At the transition-state theory on optB88-vdW//r²SCAN+rVV10 level, bis(tert-butylimido)bis(dimethylamido)molybdenum adsorbed on a full inhibitor layer of bis(dimethylamino)dimethylsilane (bound by SiMe2(NMe2)2 → SiC6H17N2* + ½ H2; 2.0 per nm²) on Mo (110), bare (surface cell area 1.54 nm²) (remark: not checked against measurements; with estimated vibrations) shows a base-10 logarithm of the rate constant for desorption of the intact molecule in s⁻¹ at 150 °C of 8.9, a base-10 logarithm of the rate constant for desorption of the intact molecule in s⁻¹ at 250 °C of 11.0 and a base-10 logarithm of the rate constant for desorption of the intact molecule in s⁻¹ at 350 °C of 12.4.
At the rev-vdW-DF2 level, bond cleavage in Mo(NH₂)Cl₅* yielding Mo(NH₂)Cl₄* and Cl* on the Mo/N-terminated (001) facet of β-phase Mo₂N (remark: this method missed its lab check) shows an energy barrier for the surface reaction from the adsorbed initial state of 0.25 eV.
According to ωB97M-V/SMD//B3LYP-D4, the second intermediate in the aqueous cleavage of the Si-C bond of Si(OH)3-CH(SiH3)2 (a cluster model of SiC or SiCO) by acid hydrolysis with H3O⁺ (3 further explicit waters, etchant at 1 mol/L, dissociative path; at this point: with the bond broken and nothing in its place) has an intrinsic atomic orbital (IAO) charge on the Si center of 1.91 e and a net atomic charge of the leaving C from IAO population analysis of -1.09 e.
At the r2SCAN level, a carbon substitutional next to the hydrogen interstitial (C_Ge–Hᵢ) in α-germanium (overall spin moment 1 μB when the defect charge is 0, 0 μB when it is -1, metastable arrangement when it is -1) (remark: such values missed their lab check) shows a reorganisation energy λ for q = 0, starting at the q = -1 equilibrium geometry of 0.21 eV, a Huang–Rhys factor for lattice relaxation after the charge-state change -1 → 0, evaluated in charge state 0 of 17, an effective vibrational quantum ħΩ at charge 0 along the generalized coordinate Q between charge states 0 and -1 of 13 meV, a reorganisation energy λ for q = -1, starting at the q = 0 equilibrium geometry of 0.14 eV, a Huang–Rhys factor for lattice relaxation after the charge-state change 0 → -1, evaluated in charge state -1 of 11 and an effective vibrational quantum ħΩ at charge -1 along the generalized coordinate Q between charge states 0 and -1 of 12 meV.
According to r2SCAN, an O atom (bonded to 1 In, 1 Ga and 1 Zn at 1.85 to 2.05 Å) in low-density a-InGaZnO₄ (ρ = 4.75 g/cm³) (no defects, quench #6) (remark: such values missed their lab check; a learned potential made the glass) has a C_Q(¹⁷O) of 5.07 MHz and an asymmetry parameter of the nuclear quadrupole interaction of 0.50.
According to r²SCAN-D4//ωB97X-D3(BJ), the gas-phase dissociation Ta(NtBu)(OH)2 → Ta(NtBu)(OH) + OH (remark: not checked against measurements) has a D_0 of 5.56 eV.
At the r2SCAN level, wurtzite Al0.75Sc0.25N with Zn on 4.17% of the cation sites and Zr on 4.17% of the cation sites (stress-free, one quasi-random Al32Sc12Zr2Zn2N48 cell, single domain) (remark: not checked against measurements) shows a second-order elastic constant C11 of 312 GPa, a second-order elastic constant C12 of 144 GPa, a second-order elastic constant C13 of 128 GPa, a second-order elastic constant C33 of 233 GPa and a second-order elastic constant C44 of 98 GPa.
According to transition-state theory on optB88-vdW//r²SCAN+rVV10, tetrakis(dimethylamido)molybdenum adsorbed on a full inhibitor layer of acetic acid (bound by AcOH + OH* → C2H3O2* + H2O; 3.4 per nm²), less one molecule per cell, on amorphous SiO₂ surface with an OH density of 4.1 nm⁻² (lateral cell area 1.45 nm², under 10 Pa of gas) (remark: not checked against measurements; one patch of a glass that a learned potential made; the slab has a lower form; with estimated vibrations) has a log10 θ_mol,eq (fractional, non-reactive) at 250 °C of -9.4.
At the ωB97M-V//ωB97X-D3(BJ) level, the gas-phase dissociation TaF5(C2H4)⁺ (in loosely held pieces) → TaF4(C2H4) + F⁺ (remark: not checked against measurements; DFT may falsely share the charge between the ion's pieces) shows an E_diss at 0 K of 12.98 eV.
According to transition-state theory on ωB97M-V//r²SCAN+rVV10, the reaction F* + aniline → NHPh* + HF on a-HfO₂ (F coverage: 6.7 nm⁻²) (lateral cell area 1.19 nm², under 10 Pa of gas) (remark: r2SCAN+rVV10 missed its lab check on sticking probabilities; includes a rearrangement of the surface; one patch of a glass that a learned potential made; the slab has a lower form) has a common logarithm of the net per-site reaction rate in s⁻¹ at 150 °C, competition from other reactions ignored of -11.9, a common logarithm of the net per-site reaction rate in s⁻¹ at 250 °C, competition from other reactions ignored of -7.0, a common logarithm of the net per-site reaction rate in s⁻¹ at 350 °C, competition from other reactions ignored of -5.2 and a common logarithm of the net per-site reaction rate in s⁻¹ at 450 °C, competition from other reactions ignored of -4.4.
According to rev-vdW-DF2, the reaction CH2CHCHCH* → CH2CHCCH* + H* on Ru(10-15) (remark: not checked against measurements) has a surface reaction energy ΔE, each adsorbate in its own cell of -0.44 eV.
According to RPBE//rev-vdW-DF2, AlH3 adsorbed on Al/Ir-terminated IrAl(110) (remark: the same calculation in rev-vdW-DF2 missed its lab check; a bond is so stretched that an adsorbate may be little more than its pieces) has an adsorption energy E_ads (negative = bound) of -3.27 eV and a formation energy relative to Al(s) and H₂(g) of -1.97 eV.